When conduction electrons in SnP2O7 in P-1, #2 is calculated with r2SCAN+SOC, the absolute Seebeck coefficient S(T = 300 K) at doping level N = 1e+18 cm⁻³ is -441 μV/K, the absolute Seebeck coefficient S(T = 300 K) at doping level N = 1e+19 cm⁻³ is -248 μV/K, the absolute Seebeck coefficient S(T = 300 K) at doping level N = 1e+20 cm⁻³ is -89 μV/K and the absolute Seebeck coefficient S(T = 300 K) at doping level N = 1e+21 cm⁻³ is -19 μV/K.

When hole transport in Li6Si2O7 in P-421m, #113 is calculated with HSE06+SOC (remark: The holes are so heavy that they may hop rather than move in bands, which the calculation assumes), the absolute Seebeck coefficient S(T = 300 K) at doping level N = 1e+18 cm⁻³ is 786 μV/K, the absolute Seebeck coefficient S(T = 300 K) at doping level N = 1e+19 cm⁻³ is 588 μV/K, the absolute Seebeck coefficient S(T = 300 K) at doping level N = 1e+20 cm⁻³ is 390 μV/K and the absolute Seebeck coefficient S(T = 300 K) at doping level N = 1e+21 cm⁻³ is 194 μV/K.

When conduction electrons in YbI2 in P-3m1, #164 is calculated with HSE06+SOC, the absolute Seebeck coefficient S(T = 300 K) at doping level N = 1e+18 cm⁻³ is -556 μV/K, the absolute Seebeck coefficient S(T = 300 K) at doping level N = 1e+19 cm⁻³ is -359 μV/K, the absolute Seebeck coefficient S(T = 300 K) at doping level N = 1e+20 cm⁻³ is -174 μV/K and the absolute Seebeck coefficient S(T = 300 K) at doping level N = 1e+21 cm⁻³ is -55 μV/K.

When conduction electrons in Sb2S3 in P21/m, #11 is calculated with HSE06+SOC, the absolute Seebeck coefficient S(T = 300 K) at doping level N = 1e+18 cm⁻³ is -490 μV/K, the absolute Seebeck coefficient S(T = 300 K) at doping level N = 1e+19 cm⁻³ is -295 μV/K, the absolute Seebeck coefficient S(T = 300 K) at doping level N = 1e+20 cm⁻³ is -124 μV/K and the absolute Seebeck coefficient S(T = 300 K) at doping level N = 1e+21 cm⁻³ is -35 μV/K.

We ran HSE06+SOC on conduction electrons in ilmenite AgBiO3 and found that its absolute Seebeck coefficient S(T = 300 K) at doping level N = 1e+18 cm⁻³ is -42 μV/K, its absolute Seebeck coefficient S(T = 300 K) at doping level N = 1e+19 cm⁻³ is -49 μV/K and its absolute Seebeck coefficient S(T = 300 K) at doping level N = 1e+20 cm⁻³ is -27 μV/K.

When conduction electrons in BaCu2GeS4 in P3121, #152 is calculated with r2SCAN+SOC, the absolute Seebeck coefficient S(T = 300 K) at doping level N = 1e+18 cm⁻³ is -371 μV/K, the absolute Seebeck coefficient S(T = 300 K) at doping level N = 1e+19 cm⁻³ is -212 μV/K, the absolute Seebeck coefficient S(T = 300 K) at doping level N = 1e+20 cm⁻³ is -115 μV/K and the absolute Seebeck coefficient S(T = 300 K) at doping level N = 1e+21 cm⁻³ is -33 μV/K.

When holes in Cu2HgSiSe3S in Cm is calculated with r2SCAN+SOC (remark: The undoped crystal's own electrons and holes change the coefficient by 10 μV/K or more up to 10¹⁹ per cm³ at 600 K and up to 10²⁰ at 900 K, and the second set's often at heavier doping and lower temperature too. Those values, of which some even have their sign reversed, hang on the gap, and on giving electrons and holes the same relaxation time. r2SCAN usually makes a gap too narrow. HSE06 gives these bands a gap of 1.05 eV), the absolute Seebeck coefficient S(T = 300 K) at doping level N = 1e+18 cm⁻³ is 539 μV/K, the absolute Seebeck coefficient S(T = 300 K) at doping level N = 1e+19 cm⁻³ is 347 μV/K, the absolute Seebeck coefficient S(T = 300 K) at doping level N = 1e+20 cm⁻³ is 182 μV/K and the absolute Seebeck coefficient S(T = 300 K) at doping level N = 1e+21 cm⁻³ is 82 μV/K.

When electrons in AlV3O9 in C2/c is calculated with r2SCAN+SOC (remark: The electrons are so heavy that they may hop rather than move in bands, which the calculation assumes), the absolute Seebeck coefficient S(T = 300 K) at doping level N = 1e+18 cm⁻³ is -687 μV/K, the absolute Seebeck coefficient S(T = 300 K) at doping level N = 1e+19 cm⁻³ is -489 μV/K, the absolute Seebeck coefficient S(T = 300 K) at doping level N = 1e+20 cm⁻³ is -293 μV/K and the absolute Seebeck coefficient S(T = 300 K) at doping level N = 1e+21 cm⁻³ is -111 μV/K.